DFT results

Within DFT (PBEsol), a Re-for-Cu substitution (ReCu) in chalcopyrite CuBS$_2$ (10% Re) is found to have a net magnetic moment of the simulation cell (spin only) of 2 Bohr magnetons. Te substituting for Br (site 2 of 5) in CsHf2Br9 in P2/c (1 in 36) was studied in DFT (r2SCAN), where its net magnetic moment of the simulation cell (spin only) equals 1 Bohr magnetons and its largest on-site spin moment equals 0.534 Bohr magnetons. Within hybrid DFT (HSE06), a Fe-for-Cr substitution (FeCr) in hollandite-type KCr$_4$O$_8$ (12.5% Fe) (remark: doubtful: the run may have ended in a false, metastable or unconverged electronic or spin state) is found to have a net magnetic moment of the simulation cell (spin only) of 18 Bohr magnetons and a largest on-site spin moment of 2.408 Bohr magnetons. Within r²SCAN+rVV10, a Ru-for-S substitution (RuS) in 2H-gallium(II) sulfide (1 in 16) is found to have a net magnetic moment of the simulation cell (spin only) of 2 Bohr magnetons and a largest on-site spin moment of 1.756 Bohr magnetons.